Relaxed structures from a DFT study of Ge on Zr's site next to Sr on Zr's site in ZrO2 (P21/c)

They can include metastable forms, forms that only their symmetry keeps from distorting, and reference structures, such as a clean host or a free molecule. Many lattices were held, and may come from another functional. Learned potentials proposed many of the starting structures, and made any amorphous part.

A supercell with the defect (1 Ge, 96 O, 1 Sr and 46 Zr atoms, charge -1, net moment 1 μB), relaxed in HSE06:
144
Lattice="-4.2917 -10.4497 -5.2508 4.2917 -10.4497 5.2508 -11.1685 5.2249 5.2802" pbc="T T T"
Zr -3.382 -10.228 -3.729
O -4.958 -9.122 -2.75
O -4.495 -11.809 -2.511
O -4.473 -6.581 -2.511
O -2.625 -14.784 -1.819
O -7.775 -9.57 -1.834
O -2.623 -9.555 -1.834
O -2.624 -4.317 -1.84
Zr -6.058 -10.689 -1.526
Zr -6.061 -5.478 -1.531
Zr -3.814 -13.284 -1.094
Zr -8.963 -8.061 -1.092
Zr -3.824 -8.065 -1.098
O -2.098 -17.428 -0.822
O -7.261 -12.164 -0.764
O -7.222 -7.006 -0.795
O -12.398 -6.902 -0.752
O -2.113 -6.935 -0.795
O -2.114 -12.137 -0.746
O -5.348 -14.43 -0.15
O -0.24 -19.646 -0.133
O -0.24 -14.404 -0.117
O -10.538 -9.17 -0.12
O -5.388 -9.207 -0.122
O -0.234 -9.186 -0.105
O -5.374 -4.009 -0.099
O -0.208 -3.946 -0.138
O -10.606 -3.991 -0.004
O -4.906 -11.737 0.098
O -10.036 -6.502 0.147
O -4.909 -6.537 0.152
O -4.728 -1.496 0.367
O -3.06 -13.92 0.833
O -8.198 -8.755 0.803
O -3.049 -8.739 0.782
O -3.011 -3.563 0.771
O -13.387 -3.493 0.829
O -8.091 -3.523 0.968
Zr -1.325 -18.082 1.085
Zr -6.498 -12.841 1.126
Zr -1.357 -12.822 1.139
Zr -11.63 -7.588 1.119
Zr -6.501 -7.605 1.12
Zr -1.36 -7.606 1.078
Zr -11.627 -2.398 1.108
Zr -1.338 -2.411 1.085
Zr -6.462 -2.407 1.254
Zr -4.234 -15.479 1.549
Zr 0.914 -15.455 1.528
Zr -9.421 -10.227 1.542
Zr -4.296 -10.227 1.509
Zr 0.911 -10.242 1.529
Zr -9.385 -4.953 1.538
Zr -4.237 -5.019 1.534
Zr 0.916 -4.997 1.514
Zr -4.237 0.218 1.535
O -2.493 -16.609 1.765
O -2.536 -6.137 1.847
O -2.535 -0.918 1.844
O -7.803 -11.402 1.867
O -12.848 -6.122 1.879
O -7.686 -6.135 1.865
O -7.712 -0.899 1.867
O -2.547 -11.324 1.954
O -5.871 -14.387 2.415
O -0.644 -14.284 2.508
O -10.983 -9.099 2.528
O -0.761 -9.137 2.499
O -5.764 -9.049 2.518
O -0.65 -3.899 2.486
O -5.807 1.341 2.47
O -5.487 -11.617 2.602
O -10.968 -3.865 2.57
O -5.764 -3.89 2.572
O -0.197 -6.602 2.741
O -5.362 -17.03 2.766
O -10.54 -11.796 2.785
O -0.254 -11.659 2.838
O -10.523 -6.559 2.788
O -5.347 -6.544 2.779
O -10.514 -1.337 2.786
O -5.384 -1.338 2.84
O -3.435 -14.979 3.369
O -8.634 -14.775 3.442
O -3.417 -9.576 3.432
O -8.648 -9.524 3.426
O 1.668 -9.545 3.392
O -3.443 -4.321 3.426
O -8.632 0.924 3.446
Ge -1.772 -10.444 3.496
O -8.651 -4.347 3.49
Zr -6.967 -10.66 3.739
Zr -1.751 -5.456 3.73
Zr -12.083 -0.212 3.741
Zr -6.864 -15.823 3.769
Zr -12.087 -10.677 3.762
Zr -6.933 -5.454 3.759
Zr -12.078 -5.437 3.759
Zr -6.947 -0.217 3.762
Sr -4.465 -13.074 4.103
Zr -9.834 -13.287 4.174
Zr 0.435 -13.279 4.155
Zr -9.852 -8.055 4.178
Zr -4.664 -8.054 4.159
Zr 0.467 -8.089 4.151
Zr -4.666 -2.853 4.199
Zr -9.842 -2.832 4.183
Zr -9.806 2.419 4.185
O -8.146 -12.164 4.479
O 2.18 -12.169 4.454
O -8.135 -6.935 4.491
O -2.963 -6.94 4.477
O -8.133 -1.712 4.488
O -2.284 -11.862 4.575
O -1.045 -9.426 4.982
O -6.255 -9.112 5.119
O -6.26 -3.955 5.165
O -10.948 -11.72 5.399
O -5.904 -11.582 5.435
O -0.647 -6.568 5.384
O -10.948 -6.507 5.44
O -5.785 -6.486 5.394
O -10.954 -1.259 5.4
O -5.818 -1.269 5.414
O -10.943 3.955 5.397
O -3.919 -8.736 6.048
O 1.207 -8.74 6.038
O -9.063 -8.741 6.059
O -9.089 -3.487 6.093
O -3.921 -3.529 6.056
O -9.057 1.732 6.075
Zr -7.351 -7.623 6.36
Zr -2.245 -7.595 6.388
Zr -7.364 -2.392 6.388
Zr -5.128 -10.21 6.8
Zr -5.113 -5.006 6.812
O -8.559 -11.342 7.115
O -3.42 -6.151 7.119
O -8.565 -6.129 7.106
O -8.551 -0.878 7.102
O -6.677 -9.099 7.77
O -6.68 -3.887 7.781
O -6.231 -6.564 8.022
Zr -7.796 -5.458 9.002
